First-principles data

rev-vdW-DF2 gives the reaction Co(tmeda)* → Co(CH3N(CH2)CH2CH2N(CH3)CH3)* + H* on Si-terminated CoSi2(111) (tmeda: tetramethylethylenediamine) (remark: this method missed its lab check) an activation barrier from the adsorbed reactant of 1.20 eV.
DD-RSH-CAM predicts that a La dopant on an In site in InAl7N8 in No. 8 (ordered alloy) (remark: a charge may not be stable) has an emission width at 300 K (electron capture at charge +1) of 0.59 eV.
DFT-PBEsol predicts that C-doped t-Hf0.5Zr0.5O2 (P42/nmc, 6.25% C on cation sites) (zero external stress, random alloy modelled by one Hf15Zr15C2O64 SQS) (remark: not checked against measurements; the tetragonal cell is distorted, and is tetragonal only on average) has a shortest edge of the pseudocubic cell of 5.076 Å, a middle edge of the pseudocubic cell of 5.082 Å and a longest edge of the pseudocubic cell of 5.174 Å.
ωB97M-V//ωB97X-D3(BJ) gives gaseous HfCl3(py) (name: trichloro(pyridine)hafnium) (remark: not checked against measurements) an adiabatic electron affinity (the anion is rearranged) of 2.17 eV.
RPBE on r2SCAN geometries gives Ta vacancy migration in elemental tantalum (Ta) in No. 229 (host-atom diffusion) (remark: not checked against measurements) a migration barrier (in all three dimensions) of 0.71 eV.
PBEsol on r2SCAN geometries predicts that a single Al interstitial in amorphous sp² BN (εF = Eg/2, referenced to the VBM) (remark: not checked against measurements; the glass is a bond-switching model) has a most stable charge state of 1 e.
HISS predicts that an O vacancy with added F near the interface of amorphous Al2O3 on amorphous InGaZnO4 (1.6 Å into the amorphous InGaZnO4 from interface 2) (remark: one site in one model; not checked against measurements) has a binding energy (positive if bound) relative to a free F atom (Fermi level at the CBM of amorphous InGaZnO4) of 5.09 eV.
ωB97M-V//ωB97X-D3(BJ) predicts that the gas-phase dissociation RuCpCl(CO)⁻ → RuCp(CO)⁻ + Cl (remark: not checked against measurements) has a dissociation energy at 0 K of 4.71 eV.